Calculated properties

crystal & space group & system & theory & calculated energy band gap [eV] \\
\hline
AgAsIn2Te2 & I-4m2 & - & HSE06 & 0.49 \\
zirconium niobium carbide ZrNb3C3 & R3m & (11-20) surface plane, 6.3 Å film & r2SCAN & 0.00 \\
CsCo3O6 & C2/m & (010) surface, 8.4 Å film & r2SCAN & 0.33 \\
HNiOCl & P63mc & (11-20) surface, 5.0 Å film & HISS & 4.84 \\
B5PAs2Sb2 & Imm2 & - & HISS & 1.34 \\
hafnium platinum sulfide HfPt2S6 & R-3 & - & HSE06+D3 & 2.28 \\
Ta-Co compound TaCo3 & I4/mmm & (100) surface plane, 3.6 Å film & HSE06 & 0.00 \\
ordered Pt2CuIn0.5Ga0.5 & I4/mmm & - & HSE06 & 0.00 \\